At the PBEsol on HSE06 geometries level, a pair made of a substitutional Ga impurity at the Al site and an Al-site vacancy (Ga_Al–V_Al) in theta-Al2O3 in C2/m, no. 12 (charge state -2, total spin 1/2, Al sites with CN = 4 (avg. Al–O 1.77 Å) and CN = 4 (avg. 1.77 Å), point group ≈ C1) shows a net spin on all the Al atoms of -0.01 electrons, a net spin on all the Ga atoms of 0.00 electrons and a net spin on all the O atoms of 1.01 electrons. According to RPBE//rev-vdW-DF2, dissociation of adsorbed Si2Cl6 into 2 SiCl3* on Si-terminated NbSi2(10-12) precovered with 3.3 N(CH3)2 nm⁻² (simulation cell of 1.53 nm² in the surface plane) (remark: the surface itself rearranges; the layer rearranges into a higher form than its reference, and a lower one may exist; the search may have missed a lower arrangement of the layer; a lower path, on which other bonds change too, may exist; only an estimate, as no saddle converged) has an energy of the transition state relative to the gas-phase reactant of 4.35 eV. At the r2SCAN molecular dynamics level, a primary S recoil in WS2 (2H polytype, coordination 3 to W, 150-atom box at 0 K, r2SCAN+rVV10-relaxed lattice, recoil direction about 3° from [0001], 47° away from a neighbour bond, impact parameter 0.2 Å relative to the S atom 3.1 Å ahead) (remark: not checked against measurements; may be off, as a trajectory didn't conserve energy well; from the kinematics of one head-on collision with a free atom) shows a minimum H ion energy to give the threshold recoil (for any lasting damage) of 289 eV, a minimum He ion energy to give the threshold recoil (for any lasting damage) of 86.7 eV, a minimum B ion energy to give the threshold recoil (for any lasting damage) of 45.3 eV, a minimum F ion energy to give the threshold recoil (for any lasting damage) of 36.6 eV, a minimum Ar ion energy to give the threshold recoil (for any lasting damage) of 34.6 eV and a minimum As ion energy to give the threshold recoil (for any lasting damage) of 40.7 eV. According to r2SCAN on r2SCAN+rVV10 geometries, a surface O atom (bonded to Ga and In, and to Hf of the adsorbate; 0.4 Å below the adsorbate-free surface's top heavy atom) beside the adsorbed product of the step O-H* + O-Hf(NEtMe)3* → (O)2Hf(NEtMe)2* + HNEtMe (earlier: Hf(NEtMe)4 binds at O-H and loses NEtMe as HNEtMe) on a-InGaZnO4 (6.9 OH/nm²) (adsorbed at an areal density of 0.86/nm²) (remark: one small patch, and a learned potential made the glass; the surface is metastable, as it has a lower form; the product may have lower forms) has a Bader charge of O (ground state) of -1.28 e and a Bader charge of O (with the core hole, counting its charge) of -0.78 e. At the r2SCAN meta-GGA level, an O atom (bonded to 2 In and 1 Ga at 1.89 to 2.15 Å) in amorphous indium gallium zinc oxide with an atomic ratio of In:Ga:Zn = 3:2:1 (non-defective cell, melt-quench realization 6) (remark: such values missed their lab check; a learned potential made the glass) shows a quadrupole coupling C_Q of ¹⁷O of 5.45 MHz and a field-gradient asymmetry η of 0.60. At the ωB97M-V/SMD//B3LYP-D4 level, H3PO4-induced splitting of MoO2(OH)-OMoO2OH (MoO3 model cluster) at its Mo–O bond under aqueous conditions (1 further explicit water, etchant at 1 mol/L, an alternative to the lowest path found, a path on which the metal first binds the new group) (remark: this method missed its lab check; the metal has fewer neighbors than in many solids, so may react far more easily than its film; the metal may hold too few waters; ωB97M-V's barriers on metals are below measured ones; forms with a further bridge, which can be much lower, were left out) shows a Gibbs energy barrier at 25 °C (largest rise from the reactants or any minimum reached first) of 48.7 kJ/mol. At the DD-PBE0 on HSE06 geometries level, a pair made of a substitutional Ca impurity at the Hf site and a substitutional Nb impurity at the Hf site (Ca_Hf–Nb_Hf) in monoclinic HfO2 in P21/c, no. 14 (charge -2, spin 1/2, about C1 symmetry, nucleus: O with 3 Hf at 2.08 to 2.28 Å and 1 Nb at 2.27 Å, 2.27 Å from the atom with the most spin) shows an isotropic ¹⁷O hyperfine coupling a of -0.32 MHz, an axial ¹⁷O hyperfine coupling b (A∥ = a + 2b) of -3.17 MHz and a net spin on the atom (in its Voronoi cell) of 0.030 electrons. According to optB88-vdW on rev-vdW-DF2 geometries, an ordered monolayer of the phosphonic acid C12H27O3P (R-PO(OH)2 → RPO3H* + H*, R = dodecyl, H* on a surface anion) on bare (10-10) surface of GaN (3.04 × 10¹⁴ molecules/cm², 1 per cell) (remark: not checked against measurements; protons moved, so the layer isn't quite the equation's product) has a reaction energy per molecule (from the uncoated surface and the gas, negative if favourable) of -6.56 eV. According to r2SCAN molecular dynamics, one impact of a neutral 50 eV Ar atom on bare Si(111), with adatoms and rest atoms (2×2) (impinging normally, impact parameters 1.28 Å (Si, 1.3 Å below the top) and 1.35 Å (Si, 1.8 Å below the top), slab 0 K, depth below the host's uppermost atom, negative if above) (remark: one trajectory, not a mean) has a gain in potential energy (at 0.8 fs) of -0.02 eV, a gain in potential energy (at 5 fs) of 0.10 eV, a gain in potential energy (at 9.2 fs) of 0.79 eV, a gain in potential energy (at 13.5 fs) of 3.32 eV, a gain in potential energy (at 17.9 fs) of 10.40 eV and a gain in potential energy (at 20.9 fs) of 14.89 eV. According to ωB97M-V/SMD//B3LYP-D4, the second transition state (TS2) on the pathway in which HF2⁻ attacks Y(OH)F(H2O)-OY(OH)2(H2O) (a cluster representing Y2O3) in water and breaks its Y–O bond (3 further explicit waters, etchant at 1 mol/L, a path on which the metal first binds the new group; at this point: Y-F forms) has a Y-F Wiberg bond order (forming bond) of 0.10. At the r2SCAN meta-GGA level, vanadium (V, which isn't a vacancy) on Zn's site in wurtzite ZnO in P63mc (net spin 0 μB at charge +3 and 1 μB at charge +2) (remark: such barriers missed their lab check, and real ones can be far lower) shows a classical capture barrier from the configuration-coordinate curves (hole capture at charge +2) of 0.13 eV. According to r2SCAN-D4/SMD//B3LYP-D4, HF2⁻-induced Si–Si cleavage of Si(SiH3)F2-SiH3 in water (cluster model for Si) (4 additional explicit water molecules, 1 M etchant, associative mechanism) (remark: this method missed its lab check; the change with temperature is unreliable) has a log10 of the Eyring rate per bond in s⁻¹ (80 °C, 1 mol/L of etchant) of 4.9. At the LAK level, interstitial N in a TiN(001)/a-Ta2O5/TiN(001) stack with an excess of 5.2 O per nm² (at interface 1, 0.8 Å away from the last atomic plane of the electrode, 8.6×10¹³ cm⁻²) (remark: one site in one model; not checked against measurements) shows a formation energy at the electrode's Fermi level (against N2 molecules) of 2.00 eV. According to DFT (PBEsol), P21/c-phase ZrO2 with 6.25% of cation sites La, 6.25% of cation sites Sc and 3.12% of O sites vacant to compensate charge (σ = 0, single SQS configuration, Zr28La2Sc2O62) has a mean static permittivity (at fixed strain) of 20.9, a lowest principal static permittivity (at fixed strain) of 18.0, a middle principal static permittivity (at fixed strain) of 21.5 and a highest principal static permittivity (at fixed strain) of 23.3. According to r2SCAN meta-GGA, an O atom (bonded to 3 In and 1 Zn; 2.80 Å from the defect) at an O vacancy holding one H (charge +1; as H on metal; the missing O was bonded to 2 In and 2 Zn; nearest metals Zn at 1.8 Å, Zn at 2.0 Å, In at 2.1 Å, In at 3.0 Å and In at 3.7 Å) in a-In-Zn-O (cation ratio In:Zn = 2:1) (remark: not checked against measurements; a learned potential made the glass; includes a lasting rearrangement of the glass; without the cell's charged background, about 0.2 eV higher per unit of positive charge; with the core hole its sign may differ) has an initial-state O 1s binding-energy shift (relative to its element's mean in the defect-free film) of 0.04 eV and an initial-state O 1s binding-energy shift (relative to the same atom without the defect) of 0.03 eV. According to r2SCAN on r2SCAN+rVV10 geometries, a Si atom (in C5H14OSbSeSi; bonded to 3 C and Se) of the adsorbed product of the step O-Sb(OEt)2* + Se(SiMe3)2 → O-Sb(OEt)(Se(SiMe3))* + SiMe3(OEt) (earlier: Sb(OEt)3 binds at O-H and loses OEt as EtOH) on OH-terminated α-cristobalite SiO2(101) bearing 4.9 single Si–OH groups per square nanometer (adsorbed at an areal density of 0.61/nm²) (remark: the product may have lower forms) has a Bader charge of Si (ground state) of 2.67 e.